Computed values

r2SCAN+rVV10 gives Pm-3m LaZn(110) on F-43m ZnS(110) (remark: this method failed a lab check: work of separation) a work of separation of 1.76 J/m2. r2SCAN+rVV10 predicts that CaZrO₃(010) deposited on CsPbCl₃(100) has a work of separation of 1.07 J/m2, a smallest cross-interface atomic separation of 2.39 Å and an interface dipole Δ of -0.521 eV. r2SCAN+rVV10 gives NaBr(100) deposited on AgCd₂GaS₄(100) a work of separation of 0.262 J/m2, a smallest cross-interface atomic separation of 2.82 Å and an interface dipole Δ of -1.06 eV. r2SCAN+rVV10 predicts that Hf₃AlN(021) deposited on MgO(100) (remark: this method failed a lab check: work of separation) has a work of separation of 1.20 J/m2. r2SCAN+rVV10 gives Fm-3m CaF2(111) on P-3m1 MgAl2C2(0001) a work of separation of 0.519 J/m2, a smallest cross-interface atomic separation of 1.86 Å and an interface dipole Δ of -1.27 eV. r2SCAN+rVV10 predicts that BaF₂(111) deposited on PbTi₃O₇(001) has a work of separation of 0.945 J/m2, a smallest cross-interface atomic separation of 1.94 Å and an interface dipole Δ of -0.750 eV. r2SCAN+rVV10 predicts that LiBr(100) deposited on KF(100) has a work of separation of 0.294 J/m2, a smallest cross-interface atomic separation of 3.02 Å and an interface dipole Δ of 1.45 eV. r2SCAN+rVV10 gives TiAl(101) deposited on BAs(111)A, coincidence cell 3 (remark: this method failed a lab check: work of separation) a work of separation of 2.99 J/m2. r2SCAN+rVV10 predicts that Cmcm TaB(010) on R-3m B6As(10-11) (remark: this method failed a lab check: work of separation) has a work of separation of 3.93 J/m2. r2SCAN+rVV10 gives PdCoO₂(011̄2) deposited on TiSb₂(112), coincidence cell 3 a work of separation of 1.73 J/m2, a smallest cross-interface atomic separation of 1.90 Å and a ΔΦ (PdCoO₂ relative to TiSb₂) of 0.516 eV. r2SCAN+rVV10 gives P4/nmm BiOI(001) on P-421m BaTe3(001) a work of separation of 0.179 J/m2, a smallest cross-interface atomic separation of 3.86 Å and an interface dipole Δ of 0.0169 eV. r2SCAN+rVV10 predicts that Pm-3m SrTiO3(100) on Fd-3m MgSc2S4(100) has a work of separation of 1.05 J/m2, a smallest cross-interface atomic separation of 2.09 Å and an interface dipole Δ of -1.57 eV.